Computed values

Compound, Symmetry, System, Method, Remark, Result
alpha-quartz SiO2, P3221, "B on Si's site, charge +1, spin 1, about C2 symmetry, nucleus: O with 2 Si at 1.59 to 1.63 Å, 2.61 Å from the atom with the most spin, mean of 2 alike", PBEsol on HSE06 geometries, "a lower, rearranged state exists; HSE06, which gave the structure, may spread the hole too far", Fermi contact hyperfine coupling a_iso of ¹⁷O -1.28 MHz; b(¹⁷O) in A∥ = a + 2b -5.62 MHz; nuclear quadrupole coupling constant of ¹⁷O -5.02 MHz; spin density integrated over the atom's Voronoi cell 0.069 electrons
α-Al2O3, R-3c, "Mg on Al's site next to interstitial H, charge -1, spin 1/2, about C3 symmetry, nucleus: O with 3 Al at 1.82 to 1.91 Å and 1 Mg at 1.99 Å, 2.1 Å from the atom with the most spin, mean of 3 alike", r²SCAN on HSE06 geometries, this charge is never the stable one; in a test radical the isotropic part was over 25% off the all-electron value, Fermi contact hyperfine coupling a_iso of ¹⁷O -35.1 MHz; b(¹⁷O) in A∥ = a + 2b -8.55 MHz
monoclinic HfO2, P21/c, "Mg on Hf's site next to a vacancy of O, charge -1, spin 1/2, on the O site with 3 Hf at a mean 2.08 Å, about C1 symmetry, nucleus: O with 3 Hf at 2.05 to 2.11 Å, 2.11 Å from the atom with the most spin", DFT-HSE06, -, Fermi contact hyperfine coupling a_iso of ¹⁷O -6.89 MHz; b(¹⁷O) in A∥ = a + 2b -3.56 MHz; nuclear quadrupole coupling constant of ¹⁷O -1.23 MHz; EFG asymmetry (Vxx − Vyy)/Vzz 0.86; spin density integrated over the atom's Voronoi cell 0.056 electrons; integrated s spin density inside the atomic PAW sphere 0.001 electrons
anatase TiO2, I41/amd, "Cu on Ti's site, charge +1, spin 2, about Cs symmetry, nucleus: O with 3 Ti at 1.90 to 2.04 Å, 3.87 Å from the atom with the most spin, mean of 2 alike", DFT-HSE06, "a lower, rearranged state exists", Fermi contact hyperfine coupling a_iso of ¹⁷O -2.97 MHz; b(¹⁷O) in A∥ = a + 2b -2.02 MHz; nuclear quadrupole coupling constant of ¹⁷O 1.45 MHz; EFG asymmetry (Vxx − Vyy)/Vzz 0.53; spin density integrated over the atom's Voronoi cell 0.051 electrons; integrated s spin density inside the atomic PAW sphere 0.002 electrons
wurtzite ZnO, -, "(v_Zn + Cu_Zn) complex, charge +1, spin 2, about C1 symmetry, nucleus: O with 3 Zn at 2.00 to 2.02 Å, 3.87 Å from the atom with the most spin", DD-PBE0 on HSE06 geometries, the ground state is unsure; sensitive to the k-mesh, Fermi contact hyperfine coupling a_iso of ¹⁷O -12.9 MHz; b(¹⁷O) in A∥ = a + 2b -31.0 MHz; nuclear quadrupole coupling constant of ¹⁷O -12.9 MHz; spin density integrated over the atom's Voronoi cell 0.836 electrons
sinoite (Si2N2O), -, "(v_O + N_O) complex, charge +2, spin 1/2, about Cs symmetry, nucleus: O with 2 Si at 1.61 to 1.63 Å, 5.18 Å from the atom with the most spin, mean of 2 alike", PBEsol on HSE06 geometries, -, Fermi contact hyperfine coupling a_iso of ¹⁷O -3.44 MHz; b(¹⁷O) in A∥ = a + 2b -0.78 MHz; nuclear quadrupole coupling constant of ¹⁷O -4.94 MHz; spin density integrated over the atom's Voronoi cell 0.005 electrons
MgO, Fm-3m, "N on O's site next to a vacancy of Mg, charge -2, spin 1/2, about C4v symmetry, nucleus: O with 6 Mg at 2.09 to 2.18 Å, 2.96 Å from the atom with the most spin, mean of 4 alike", PBEsol on HSE06 geometries, -, Fermi contact hyperfine coupling a_iso of ¹⁷O -3.97 MHz; b(¹⁷O) in A∥ = a + 2b -3.42 MHz; nuclear quadrupole coupling constant of ¹⁷O -0.08 MHz; spin density integrated over the atom's Voronoi cell 0.019 electrons
bixbyite In2O3, Ia-3, "N on O's site, charge +3, spin 1, about C1 symmetry, nucleus: O with 4 In at 2.06 to 2.30 Å, 3.22 Å from the atom with the most spin", r²SCAN on HSE06 geometries, in a test radical the isotropic part was over 25% off the all-electron value, Fermi contact hyperfine coupling a_iso of ¹⁷O -2.48 MHz; b(¹⁷O) in A∥ = a + 2b -2.27 MHz
monoclinic ZrO2, P21/c, "interstitial C, charge +3, spin 1/2, about C1 symmetry, nucleus: O with 4 Zr at 2.10 to 2.32 Å, 2.48 Å from the atom with the most spin", DFT-HSE06, this charge is never the stable one, Fermi contact hyperfine coupling a_iso of ¹⁷O -19.0 MHz; b(¹⁷O) in A∥ = a + 2b -5.79 MHz; nuclear quadrupole coupling constant of ¹⁷O -1.26 MHz; EFG asymmetry (Vxx − Vyy)/Vzz 0.78; spin density integrated over the atom's Voronoi cell 0.039 electrons; integrated s spin density inside the atomic PAW sphere 0.002 electrons